Computed values

Formula; Space group; Case; Method; Remark; Result
AmO2; Fm-3m; -; HSE06; -; largest spin moment on one atom 4.929 μB
Sr₂H₂BrI; #99; neutral Br self-interstitial (Brᵢ), 24 atoms per supercell; HSE06; -; "calculated widest gap near the Fermi level 2.633 eV; calculated gap between filled and empty levels 1.551 eV; net spin moment of the cell 1 μB; largest spin moment on one atom 0.056 μB"
Heusler MgNi₂In; -; -; PBEsol+DMFT; -; calculated band gap 0.00 eV
Al3B2As5; R3m; (11-20) surface, 7.5 Å film; PBEsol; -; electron affinity 4.46 eV
Zr₂Co₂Al; #71; neutral vacancy on the Zr sublattice (VZr), 30 atoms per supercell; PBEsol; -; density of states within about 0.4 eV of the Fermi level 0.902 states/eV per atom
Ni; #225; substitutional Nb impurity (NbNi), 1/27 substitution; OFR2; doubtful: it includes the strain energy of another functional's geometry; substitution energy -0.69 eV
SrScAgTe2Se; Cmc21; -; r2SCAN+rVV10; -; calculated band gap 0.76 eV
In₂GaAl₃Sb₆; #6; neutral O interstitial (Oᵢ), 24 atoms per supercell; DD-RSH-CAM; -; "calculated widest gap near the Fermi level 1.097 eV; calculated gap between filled and empty levels 1.097 eV"